First-principles data

Within DFT (r2SCAN), InAuCuRh (No. 47) is found to have an ω_p of 4.73 eV, a root-mean-square Fermi velocity of 7.91 ×10⁵ m/s, a λ × ρ_0 of 18.5 ×10⁻¹⁶ Ω m², a min. plasma freq. of 3.30 eV, a Drude plasma energy (maximum over directions) of 5.50 eV and a ρλ product along the best axis of 14.1 ×10⁻¹⁶ Ω m². Within DFT (r2SCAN), Cu2Pd3La3 (No. 63) is found to have a volume per atom of 22 Å³/atom. Within r2SCAN+U, SnFeSr2O6 (No. 225) is found to have a calculated band-gap energy of 0.0 eV. Ca2BaO3 (No. 164) was studied in r2SCAN+SOC, where its valence-band Δ_SO equals 0.060 eV, its energy separation of the spin-split valence bands equals 0.00 meV, its α (VB spin splitting) equals 0.00 eV Å, its conduction-electron spin splitting equals 0.00 meV and its conduction-band spin-splitting coefficient α equals 0.00 eV Å.